Ba3LuIr2O9 in P63/mmc; r2SCAN; shear elastic modulus: 53.5 GPa; modulus of elasticity in tension: 142 GPa; transverse contraction ratio: 0.33; mass density: 8.65 g/cc; bulk modulus under hydrostatic loading: 137 GPa; universal anisotropy index A^U: 0.24
trigonal CsK2Sc(PO4)2 in P-3m1, trigonal; r2SCAN; shear elastic modulus: 41.4 GPa; modulus of elasticity in tension: 103 GPa; transverse contraction ratio: 0.25; mass density: 3.59 g/cc; bulk modulus under hydrostatic loading: 62.9 GPa; universal anisotropy index A^U: 1.1
RhSbSe in Pca21; r2SCAN; shear elastic modulus: 75.0 GPa; modulus of elasticity in tension: 187 GPa; transverse contraction ratio: 0.25; mass density: 8.36 g/cc; bulk modulus under hydrostatic loading: 123 GPa; universal anisotropy index A^U: 0.22 [measured: RhSbSe (pyrite-type derivative): density = 8.56 g/cm³ (298 K, ordered, X-ray density)]
triclinic TlC3H2S in P-1, triclinic; r2SCAN; shear elastic modulus: 7.8 GPa; modulus of elasticity in tension: 20.3 GPa; transverse contraction ratio: 0.31; mass density: 4.39 g/cc; bulk modulus under hydrostatic loading: 16.6 GPa; universal anisotropy index A^U: 2.5
orthorhombic Ir6ZnGa5 in Immm, orthorhombic; r2SCAN; shear elastic modulus: 96.6 GPa; modulus of elasticity in tension: 256 GPa; transverse contraction ratio: 0.33; mass density: 15.8 g/cc; bulk modulus under hydrostatic loading: 247 GPa; universal anisotropy index A^U: 0.00
La2MgSn9 in P4/mmm; r2SCAN; shear elastic modulus: 14.5 GPa; modulus of elasticity in tension: 40.2 GPa; transverse contraction ratio: 0.38; mass density: 7.04 g/cc; bulk modulus under hydrostatic loading: 56.1 GPa; universal anisotropy index A^U: 0.70
tetragonal La2Zr2O5S2 in I4/mmm, tetragonal; r2SCAN; shear elastic modulus: 52.8 GPa; modulus of elasticity in tension: 139 GPa; transverse contraction ratio: 0.32; mass density: 5.07 g/cc; bulk modulus under hydrostatic loading: 128 GPa; universal anisotropy index A^U: 0.78
tetragonal Sc5Ir4Ga in P4/mmm, tetragonal; r2SCAN; shear elastic modulus: 64.7 GPa; modulus of elasticity in tension: 170 GPa; transverse contraction ratio: 0.31; mass density: 10.4 g/cc; bulk modulus under hydrostatic loading: 148 GPa; universal anisotropy index A^U: 0.67
tetragonal ZrMnNiSi2 in I-4m2, tetragonal; r2SCAN; shear elastic modulus: 78.5 GPa; modulus of elasticity in tension: 200 GPa; transverse contraction ratio: 0.27; mass density: 6.08 g/cc; bulk modulus under hydrostatic loading: 146 GPa; universal anisotropy index A^U: 0.08
tetragonal Ag4ZrSe4 in I-42m, tetragonal; r2SCAN+rVV10; shear elastic modulus: 11.2 GPa; modulus of elasticity in tension: 31.2 GPa; transverse contraction ratio: 0.39; mass density: 6.06 g/cc; bulk modulus under hydrostatic loading: 48.7 GPa; universal anisotropy index A^U: 1.7
orthorhombic La3BiO7 in Cmcm, orthorhombic; r2SCAN; shear elastic modulus: 64.6 GPa; modulus of elasticity in tension: 167 GPa; transverse contraction ratio: 0.29; mass density: 6.96 g/cc; bulk modulus under hydrostatic loading: 135 GPa; universal anisotropy index A^U: 0.06
monoclinic Ni4Ge3Si in P21/m, monoclinic; r2SCAN; shear elastic modulus: 75.3 GPa; modulus of elasticity in tension: 195 GPa; transverse contraction ratio: 0.29; mass density: 7.71 g/cc; bulk modulus under hydrostatic loading: 155 GPa; universal anisotropy index A^U: 1.5
orthorhombic TaFeB2 in Pnma, orthorhombic; r2SCAN; shear elastic modulus: 198 GPa; modulus of elasticity in tension: 478 GPa; transverse contraction ratio: 0.21; mass density: 11.1 g/cc; bulk modulus under hydrostatic loading: 274 GPa; universal anisotropy index A^U: 0.09
Mg6In2Ga in P-62m; r2SCAN; shear elastic modulus: 21.3 GPa; modulus of elasticity in tension: 55.5 GPa; transverse contraction ratio: 0.31; mass density: 3.78 g/cc; bulk modulus under hydrostatic loading: 46.5 GPa; universal anisotropy index A^U: 0.39
hexagonal HfIr6Si4 in P-6m2, hexagonal; r2SCAN; shear elastic modulus: 105 GPa; modulus of elasticity in tension: 280 GPa; transverse contraction ratio: 0.33; mass density: 15.2 g/cc; bulk modulus under hydrostatic loading: 276 GPa; universal anisotropy index A^U: 0.05
tetragonal Sc2Pd8Te in P4/mmm, tetragonal; r2SCAN; shear elastic modulus: 58.0 GPa; modulus of elasticity in tension: 154 GPa; transverse contraction ratio: 0.33; mass density: 9.65 g/cc; bulk modulus under hydrostatic loading: 147 GPa; universal anisotropy index A^U: 0.47
tetragonal Sc2Zn2In in P4/mbm, tetragonal; r2SCAN; shear elastic modulus: 39.3 GPa; modulus of elasticity in tension: 101 GPa; transverse contraction ratio: 0.29; mass density: 5.78 g/cc; bulk modulus under hydrostatic loading: 76.9 GPa; universal anisotropy index A^U: 7.1
orthorhombic Mn2Si2O7 in Cmcm, orthorhombic; r2SCAN+U; shear elastic modulus: 39.1 GPa; modulus of elasticity in tension: 103 GPa; transverse contraction ratio: 0.32; mass density: 3.47 g/cc; bulk modulus under hydrostatic loading: 86.6 GPa; universal anisotropy index A^U: 3.8
tetragonal V5Zn2 in I4/mmm, tetragonal; r2SCAN; shear elastic modulus: 59.4 GPa; modulus of elasticity in tension: 155 GPa; transverse contraction ratio: 0.30; mass density: 6.55 g/cc; bulk modulus under hydrostatic loading: 130 GPa; universal anisotropy index A^U: 0.20
monoclinic Ag8Au3 in C2/m, monoclinic; r2SCAN; shear elastic modulus: 30.2 GPa; modulus of elasticity in tension: 83.3 GPa; transverse contraction ratio: 0.38; mass density: 12.7 g/cc; bulk modulus under hydrostatic loading: 116 GPa; universal anisotropy index A^U: 1.1
orthorhombic YPt5Ga2 in Immm, orthorhombic; r2SCAN; shear elastic modulus: 54.6 GPa; modulus of elasticity in tension: 149 GPa; transverse contraction ratio: 0.36; mass density: 14.6 g/cc; bulk modulus under hydrostatic loading: 172 GPa; universal anisotropy index A^U: 0.46
monoclinic La2NiGeO6 in P21/c, monoclinic; r2SCAN+U; shear elastic modulus: 81.5 GPa; modulus of elasticity in tension: 210 GPa; transverse contraction ratio: 0.29; mass density: 7.11 g/cc; bulk modulus under hydrostatic loading: 167 GPa; universal anisotropy index A^U: 0.08
Sc2Mg2C in R-3m; r2SCAN; shear elastic modulus: 35.4 GPa; modulus of elasticity in tension: 88.5 GPa; transverse contraction ratio: 0.25; mass density: 2.48 g/cc; bulk modulus under hydrostatic loading: 58.8 GPa; universal anisotropy index A^U: 2.3
orthorhombic HfZr2Rh2PdAl3 in Amm2, orthorhombic; r2SCAN; shear elastic modulus: 57.3 GPa; modulus of elasticity in tension: 153 GPa; transverse contraction ratio: 0.34; mass density: 8.09 g/cc; bulk modulus under hydrostatic loading: 157 GPa; universal anisotropy index A^U: 1.8